Formula & System & Theory & Remark & Result \\
\hline
amorphous 1:1:2 indium-gallium-zinc oxide & O atom (bonded to 1 Ga and 3 Zn; 2.88 Å from the defect) at an O vacancy holding one H (charge -1; as H on metal; the missing O was bonded to 1 In and 2 Zn; nearest metals Zn at 1.9 Å, Zn at 2.3 Å, Zn at 2.9 Å, In at 2.9 Å and Zn at 3.3 Å) & HSE06 on r2SCAN geometries & such values missed their lab check; a learned potential made the glass; it may ionize in a larger cell; metals trap two of the electrons, and in HSE06 such forms are almost never as stable as charge +1; includes a lasting rearrangement of the glass & quadrupole coupling C_Q of ¹⁷O -2.63 MHz \\
amorphous InZnO_x (In/Zn = 1/3) & O atom (bonded to 2 In and 2 Zn; 2.45 Å from the defect) at an O vacancy holding one H (charge -1; as H on metal; the missing O was bonded to 1 In and 3 Zn; nearest metals In at 1.4 Å, Zn at 1.8 Å, Zn at 2.1 Å, Zn at 2.7 Å and Zn at 3.3 Å) & LAK on r2SCAN geometries & such values missed their lab check; a learned potential made the glass; it may ionize in a larger cell; metals trap two of the electrons, and in HSE06 such forms are almost never as stable as charge +1; the sign means little, as η is near 1 & quadrupole coupling C_Q of ¹⁷O 1.56 MHz \\
amorphous 1:4:1 indium-gallium-zinc oxide & O atom (bonded to 2 In and 2 Ga; to 1 In and 2 Ga without the defect; 2.21 Å from the defect) at an O vacancy (charge 0; the missing O was bonded to 1 In and 2 Ga; nearest metals Ga at 1.3 Å, Ga at 1.6 Å, In at 2.2 Å, In at 3.4 Å and Ga at 3.4 Å) & LAK on r2SCAN geometries & such values missed their lab check; a learned potential made the glass & quadrupole coupling C_Q of ¹⁷O -3.47 MHz \\
amorphous 5:1:6 indium-gallium-zinc oxide & O atom (bonded to 4 Zn at 1.93 to 2.10 Å), pristine, quenched model 1 & HSE06 on r2SCAN geometries & such values missed their lab check; a learned potential made the glass & quadrupole coupling C_Q of ¹⁷O 1.24 MHz \\
amorphous Ga-Zn oxide (Ga:Zn = 1:2) & O atom (bonded to 1 Ga and 3 Zn; 2.65 Å from the defect) at an O vacancy holding one H (charge +1; as H on metal; the missing O was bonded to 2 Ga and 1 Zn; nearest metals Ga at 1.7 Å, Zn at 2.9 Å, Ga at 3.0 Å, Zn at 3.4 Å and Zn at 3.4 Å) & r²SCAN & such values missed their lab check; a learned potential made the glass & quadrupole coupling C_Q of ¹⁷O 2.33 MHz; field-gradient asymmetry η 0.88 \\
amorphous 1:1:4 indium-gallium-zinc oxide & O atom (bonded to 2 In and 2 Zn at 1.98 to 2.31 Å), pristine, quenched model 3 & r2SCAN with semicore states & such values missed their lab check; a learned potential made the glass & quadrupole coupling C_Q of ¹⁷O 2.27 MHz \\
amorphous InGaO_x (In/Ga = 3/1) & O atom (bonded to 3 In and 1 Ga at 2.10 to 2.20 Å), pristine, quenched model 4 & r²SCAN & such values missed their lab check; a learned potential made the glass & quadrupole coupling C_Q of ¹⁷O 2.32 MHz; field-gradient asymmetry η 0.39 \\
non-crystalline InGaZnO4 & O atom (neighbours Ga at 1.89 Å (which has 4 O), Zn at 2.00 Å (4 O), Zn at 2.12 Å (4 O), Zn at 2.13 Å (4 O); 2.41 Å from the defect) at an O vacancy (charge 0; the missing O was bonded to 1 In and 3 Zn; nearest metals In at 1.5 Å, Zn at 2.0 Å, Zn at 2.1 Å, Zn at 2.2 Å and Ga at 3.9 Å) & LAK on r2SCAN geometries & such values missed their lab check; a learned potential made the glass & quadrupole coupling C_Q of ¹⁷O 1.28 MHz; field-gradient asymmetry η 0.85 \\
amorphous GaZnO_x (Ga/Zn = 1/5) & O atom (bonded to 4 Zn; 3.15 Å from the defect) at an O vacancy (charge +2; the missing O was bonded to 1 Ga and 2 Zn; nearest metals Zn at 2.0 Å, Ga at 2.0 Å, Zn at 2.5 Å, Zn at 3.2 Å and Ga at 3.2 Å) & LAK on r2SCAN geometries & such values missed their lab check; a learned potential made the glass; the sign means little, as η is near 1 & quadrupole coupling C_Q of ¹⁷O 1.21 MHz \\
amorphous In-Ga-Zn oxide (In:Ga:Zn = 1:2:1) & O atom (bonded to 3 Ga at 1.83 to 1.95 Å), defect-free, quenched sample 2 & HSE06 on r2SCAN geometries & such values missed their lab check; a learned potential made the glass & quadrupole coupling C_Q of ¹⁷O 5.17 MHz \\
amorphous In-Ga-Zn oxide (In:Ga:Zn = 3:1:1) & O atom (neighbours Zn at 1.95 Å (which has 4 O), In at 2.08 Å (4 O), In at 2.20 Å (6 O), Zn at 2.22 Å (5 O); 2.69 Å from the defect) at an O vacancy holding one H (charge +1; as H on metal; the missing O was bonded to 1 In and 3 Zn; nearest metals In at 2.0 Å, Zn at 2.1 Å, Zn at 2.2 Å, Zn at 2.7 Å and Zn at 3.2 Å) & r²SCAN & such values missed their lab check; a learned potential made the glass & quadrupole coupling C_Q of ¹⁷O 5.04 MHz; field-gradient asymmetry η 0.24 \\
amorphous InGaO_x (In/Ga = 2/1) & O atom (bonded to 3 In and 1 Ga at 2.04 to 2.24 Å), pristine, quenched model 2 & r2SCAN with semicore states & such values missed their lab check; a learned potential made the glass; the sign means little, as η is near 1 & quadrupole coupling C_Q of ¹⁷O 2.29 MHz \\
amorphous 3:1:2 indium-gallium-zinc oxide & O atom (bonded to 2 In and 2 Zn; 3.27 Å from the defect) at interstitial H (charge -1; as a hydroxyl; nearest metals Zn at 2.2 Å, In at 2.5 Å, In at 2.7 Å, Ga at 3.3 Å and Ga at 3.3 Å) & r²SCAN & such values missed their lab check; a learned potential made the glass; the structure isn't a minimum in HSE06; it may ionize in a larger cell; metals trap two of the electrons, and in HSE06 such forms are almost never as stable as charge +1; includes a lasting rearrangement of the glass & quadrupole coupling C_Q of ¹⁷O -3.24 MHz; field-gradient asymmetry η 0.68 \\
amorphous InGaO_x (In/Ga = 1/2) & O atom (bonded to 3 Ga; 1.97 Å from the defect) at interstitial H (charge +1; as a hydroxyl; nearest metals Ga at 2.4 Å, Ga at 2.4 Å, Ga at 2.7 Å, Ga at 2.8 Å and Ga at 3.0 Å) & HSE06 on r2SCAN geometries & such values missed their lab check; a learned potential made the glass; includes a lasting rearrangement of the glass & quadrupole coupling C_Q of ¹⁷O 5.69 MHz \\
amorphous InZnO_x (In/Zn = 1/1) & O atom (bonded to 2 In and 2 Zn; 3.13 Å from the defect) at an O vacancy (charge 0; the missing O was bonded to 2 In and 2 Zn; nearest metals Zn at 1.6 Å, In at 2.0 Å, Zn at 2.1 Å, In at 2.3 Å and Zn at 3.4 Å) & r²SCAN & such values missed their lab check; a learned potential made the glass; it may ionize in a larger cell; the sign means little, as η is near 1 & quadrupole coupling C_Q of ¹⁷O 1.76 MHz; field-gradient asymmetry η 0.96 \\
amorphous 10:1:1 indium-gallium-zinc oxide & O atom (bonded to 4 In at 2.12 to 2.37 Å), pristine, quenched model 1 & HSE06 on r2SCAN geometries & such values missed their lab check; a learned potential made the glass & quadrupole coupling C_Q of ¹⁷O 2.64 MHz \\
amorphous 1:3:6 indium-gallium-zinc oxide & O atom (bonded to 1 In, 1 Ga and 2 Zn; 3.15 Å from the defect) at interstitial H (charge +1; as a hydroxyl; nearest metals Zn at 2.4 Å, Zn at 2.5 Å, Zn at 2.6 Å, Zn at 2.8 Å and Zn at 2.9 Å) & LAK on r2SCAN geometries & such values missed their lab check; a learned potential made the glass; includes a lasting rearrangement of the glass & quadrupole coupling C_Q of ¹⁷O 4.49 MHz \\
amorphous In-Ga-Zn oxide (In:Ga:Zn = 2:1:1) & O atom (bonded to 1 In and 2 Ga; 2.85 Å from the defect) at interstitial H (charge -1; as H on metal; nearest metals In at 1.8 Å, Ga at 2.4 Å, In at 2.6 Å, In at 3.2 Å and Zn at 3.4 Å) & HSE06 on r2SCAN geometries & such values missed their lab check; a learned potential made the glass; usually not the lowest form at this charge; includes a lasting rearrangement of the glass & quadrupole coupling C_Q of ¹⁷O 6.79 MHz \\
amorphous InZnO_x (In/Zn = 2/1) & O atom (bonded to 2 In and 2 Zn; 2.83 Å from the defect) at an O vacancy holding two H (charge 0; as two H on metals; the missing O was bonded to 2 In and 2 Zn; nearest metals In at 2.1 Å, Zn at 2.2 Å, Zn at 2.3 Å, In at 2.3 Å and Zn at 3.3 Å) & LAK on r2SCAN geometries & such values missed their lab check; a learned potential made the glass & quadrupole coupling C_Q of ¹⁷O -1.42 MHz \\
amorphous 2:2:1 indium-gallium-zinc oxide & O atom (bonded to 1 In, 1 Ga and 1 Zn at 1.84 to 2.11 Å), pristine, quenched model 8 & LAK on r2SCAN geometries & such values missed their lab check; a learned potential made the glass & quadrupole coupling C_Q of ¹⁷O 4.39 MHz \\
amorphous InGaO_x (In/Ga = 1/5) & O atom (bonded to 1 In and 2 Ga; 3.90 Å from the defect) at interstitial H (charge -1; as a hydroxyl; nearest metals Ga at 2.5 Å, In at 2.6 Å, Ga at 2.7 Å, Ga at 3.0 Å and Ga at 3.1 Å) & r²SCAN & such values missed their lab check; a learned potential made the glass; metals trap two of the electrons, and in HSE06 such forms are almost never as stable as charge +1 & quadrupole coupling C_Q of ¹⁷O 5.41 MHz; field-gradient asymmetry η 0.22 \\
amorphous InZnO_x (In/Zn = 5/1) & O atom (bonded to 3 In and 1 Zn; 3.26 Å from the defect) at an O vacancy holding two H (charge +2; as one H on metal and a hydroxyl; the missing O was bonded to 4 In and 1 Zn; nearest metals Zn at 2.0 Å, In at 2.3 Å, In at 2.6 Å, In at 2.7 Å and In at 2.8 Å) & LAK on r2SCAN geometries & such values missed their lab check; a learned potential made the glass; the sign means little, as η is near 1 & quadrupole coupling C_Q of ¹⁷O -1.52 MHz \\
amorphous Ga2O3 & O atom (of a hydroxyl; neighbours Ga at 1.92 Å (which has 4 O), Ga at 2.06 Å (5 O); H at 0.981 Å; 0.98 Å from the defect) at interstitial H (charge -1; as a hydroxyl; nearest metals Ga at 2.4 Å, Ga at 2.5 Å, Ga at 2.5 Å, Ga at 2.6 Å and Ga at 2.9 Å) & r²SCAN & such values missed their lab check; a learned potential made the glass; metals trap two of the electrons, and in HSE06 such forms are almost never as stable as charge +1 & quadrupole coupling C_Q of ¹⁷O 6.29 MHz; field-gradient asymmetry η 0.75 \\
amorphous InZnO_x (In/Zn = 1/2) & O atom (bonded to 4 Zn; 3.83 Å from the defect) at interstitial H (charge -1; as a hydroxyl; nearest metals Zn at 2.4 Å, In at 2.4 Å, In at 2.8 Å, Zn at 3.0 Å and In at 3.0 Å) & HSE06 on r2SCAN geometries & such values missed their lab check; a learned potential made the glass; it may ionize in a larger cell; metals trap two of the electrons, and in HSE06 such forms are almost never as stable as charge +1 & quadrupole coupling C_Q of ¹⁷O 3.92 MHz \\
amorphous 1:3:2 indium-gallium-zinc oxide & O atom (bonded to 2 Ga and 1 Zn; 3.58 Å from the defect) at interstitial H (charge -1; as a hydroxyl; nearest metals Ga at 2.4 Å, Zn at 2.5 Å, Zn at 2.5 Å, Zn at 2.7 Å and Ga at 2.7 Å) & r²SCAN & such values missed their lab check; a learned potential made the glass; metals trap two of the electrons, and in HSE06 such forms are almost never as stable as charge +1; includes a lasting rearrangement of the glass & quadrupole coupling C_Q of ¹⁷O 5.01 MHz; field-gradient asymmetry η 0.45 \\
amorphous 2:1:2 indium-gallium-zinc oxide & O atom (bonded to 1 In, 1 Ga and 1 Zn; 2.92 Å from the defect) at an O vacancy holding one H (charge +1; as H on metal; the missing O was bonded to 3 In and 1 Zn; nearest metals Zn at 1.8 Å, In at 2.2 Å, In at 2.4 Å, In at 2.6 Å and In at 3.2 Å) & HSE06 on r2SCAN geometries & such values missed their lab check; a learned potential made the glass & quadrupole coupling C_Q of ¹⁷O -3.61 MHz \\
non-crystalline In2O3 & O atom (bonded to 4 In; 2.66 Å from the defect) at an O vacancy holding one H (charge +1; as H on metal; the missing O was bonded to 3 In; nearest metals In at 2.3 Å, In at 2.7 Å, In at 2.8 Å, In at 2.8 Å and In at 3.6 Å) & LAK on r2SCAN geometries & such values missed their lab check; a learned potential made the glass & quadrupole coupling C_Q of ¹⁷O 2.07 MHz \\
amorphous InGaO_x (In/Ga = 1/1) & O atom (bonded to 1 In and 3 Ga at 1.87 to 2.30 Å), pristine, quenched model 2 & HSE06 on r2SCAN geometries & such values missed their lab check; a learned potential made the glass & quadrupole coupling C_Q of ¹⁷O 3.37 MHz \\
amorphous 4:2:3 indium-gallium-zinc oxide & O atom (bonded to 2 In and 2 Zn at 1.93 to 2.24 Å), pristine, quenched model 1 & r2SCAN with semicore states & such values missed their lab check; a learned potential made the glass & quadrupole coupling C_Q of ¹⁷O -2.03 MHz \\